First-principles data

crystal, space group, functional, remark, result
NbSi2, P6222, r2SCAN, not checked against measurements, bulk ballistic conductance per unit area along [1-210] at room temperature 0.358 ×10¹⁵ S/m²
cleavage of the TaH2–Cl bond in gas-phase TaH2Cl, -, r2SCAN-D4//ωB97X-D3(BJ), not checked against measurements; a ground state's spin is unsure, BDE(0 K) 5.27 eV